First-principles data

[r²SCAN] BaAgAl2Sn in I4mm: mean Bader effective charge QB of Ba = 1.23 e, mean Bader effective charge QB of Ag = -1.52 e, mean Bader effective charge QB of Al = 0.85 e, mean Bader effective charge QB of Sn = -1.40 e
[r²SCAN] BiCoS2 in R-3m: mean Bader effective charge QB of Bi = 0.45 e, mean Bader effective charge QB of Co = 0.81 e, mean Bader effective charge QB of S = -0.63 e
[r²SCAN] Cu2Pd3As in #65: Pd 4d partial density of states at the Fermi level per eV per Pd atom = 0.34, Cu 3d partial density of states at the Fermi level per eV per Cu atom = 0.14, As 4s partial density of states at the Fermi level per eV per As atom = 0.10, As 4p partial density of states at the Fermi level per eV per As atom = 0.61
[r²SCAN] MnHf6As2 in #189: magnetic moment per atom = 0.00 μB/atom
[r²SCAN] Pt2PdTi2 in #127: formation enthalpy = -0.85 eV per atom
[r2SCAN+rVV10] YGdI6 in #5: me* (DOS) = 28 mₑ, effective density of states for electrons at T = 300 K = 3.8e+21 per cm³, energy difference from the first conduction band to the next with the same spin = 0.02 eV, spin splitting between the conduction band edges = 0.30 eV, mh = 1.2 mₑ, in-plane hole effective mass = 2.5 mₑ
[r2SCAN+rVV10 shifted to the HSE06 gap] Ba8P5I in I-4: refractive index for 589 nm light polarised normal to the c axis = 3.56, index of refraction along c at a wavelength of 589 nm = 3.55
[r²SCAN] BiAgKF5 in #15: Bi 6p orbital occupancy per atom = 1.0, occupied Bi 6p band center relative to the valence band maximum = -4.89 eV, F 2p orbital occupancy per atom = 5.7, occupied F 2p band center relative to the valence band maximum = -3.56 eV
[r2SCAN+U+rVV10] V2KCsCl8 in #148: hole effective mass in the ab plane = 17 mₑ, mh* along c = 11 mₑ
[r2SCAN+rVV10] C12H8IN3 in #2: formation enthalpy = 0.20 eV per atom
[r2SCAN+U+rVV10] Fe2YBr8 in #8: mh* along c = 12 mₑ, hole mass along the b-axis = 23 mₑ
[r²SCAN] BaNbO16I5 in #9: barium electric field gradient (Vzz) = -8.70 ×10²¹ V/m², electric field gradient asymmetry η at the barium nucleus = 0.99, unsigned quadrupole coupling constant (QCC) of Ba = 49.7 MHz, frequency of the uppermost Ba NQR line = 28.6 MHz, niobium electric field gradient (Vzz) = -1.30 ×10²¹ V/m², electric field gradient asymmetry η at the niobium nucleus = 0.83
[r²SCAN] RhNi5Ti6 in #12: Ti 3d orbital occupancy per atom = 2.9, occupied Ti 3d band center relative to the Fermi level = -2.22 eV, Ni 3d orbital occupancy per atom = 8.8, occupied Ni 3d band center relative to the Fermi level = -2.49 eV, Rh 4d orbital occupancy per atom = 8.3, occupied Rh 4d band center relative to the Fermi level = -3.55 eV
[r2SCAN+rVV10 shifted to the HSE06 gap] SnGe2Te2Se in #36: refractive index extrapolated to infinite wavelength = 3.66, ion-clamped dielectric constant = 13.4, refractive index n (λ = 589 nm) = 4.76, double refraction at long wavelengths = 1.660, optical birefringence at 589 nm = 3.441, E_onset (direct absorption, α = 1/μm) = 1.45 eV
[r²SCAN] CuCaBN in #129: B0 = 120 GPa
[r²SCAN] CuZr2N in #63: intensity reflection coefficient at 450 nm = 46 %, intensity reflection coefficient at 550 nm = 52 %, intensity reflection coefficient at 633 nm = 56 %, intensity reflection coefficient at 650 nm = 58 %